Calculated properties

| Compound | Space group | Method | Conduction-band effective mass [m_0] |
|---|---|---|---|
| Rb2CuVS4 | Fddd, #70 | r²SCAN+rVV10 | 3.70 |
| KIF4 (potassium tetrafluoroiodate) | I4/mcm, #140 | r²SCAN | 1.10 |
| LaErS3 | P21/m | r²SCAN | 0.50 |
| Cs2LiBiCl6 | Fm-3m, #225 | r²SCAN+rVV10 | 0.77 |